First-principles data

| Formula | Space group | System | Theory | Remark | Result |
|---|---|---|---|---|---|
| single Mg interstitial in a-C:H with 36% H content | - | defect charge 0, ensemble average over cells | HSE06 on r²SCAN geometries | not checked against measurements; the glass is a bond-switching model; a lower path may be missing; the glass settles at the lowest site, which raises the barrier | diffusion barrier for 10 Å of travel starting at the global-minimum site 2.18 eV |
| a-SiO2 (4.1 OH/nm²) | - | band of the O-H stretch of hydrogen-bonded OH bonded to Si (the highest in wavenumber of 3 such; one mode per cell) at the reacting site after the step O-H* + SiMe3(NC4H8) → O-SiMe2(NC4H8)* + CH4, 1.5 nm² supercell | rev-vdW-DF2 | not checked against measurements; one small patch, and a learned potential made the glass; the product may have lower forms | infrared intensity per cell for polarization perpendicular to the surface 11 km/mol |
| Sc,W co-doped antipolar orthorhombic Pbca Hf0.5Zr0.5O2 with 12.5% Sc and 6.25% W on the cation sites | - | 0 GPa, Hf13Zr13Sc4W2O64 quasirandom supercell, single configuration | HSE06 on r²SCAN+rVV10 geometries | not checked against measurements | energy relative to the polar orthorhombic Pca2_1 phase -0.4 meV per formula unit |
| orthorhombic titanium disilicide (TiSi2) | Cmcm, no. 63 | B hopping between interstitial positions, B kicks out Si and takes its lattice site en route | r²SCAN+rVV10 on rescaled r²SCAN geometries | not checked against measurements; one hop wasn't confirmed by a DFT saddle, so a barrier may be higher; reaching this path from the most stable site may cost more | activation energy for migration in the (010) plane neglecting zero-point energy 1.50 eV; migration energy E_m within the (010) plane including r2SCAN ZPE 1.46 eV |